Pb at the Σ7 (321)[-111] symmetric tilt grain boundary in fcc Al, substituting for Al 1.2 Å from the boundary plane, one solute atom per 1.19 nm²
functional: r²SCAN
remark: this method missed its lab check
segregation energy ΔE_seg from a bulk Al substitutional site (negative if bound): -1.00 eV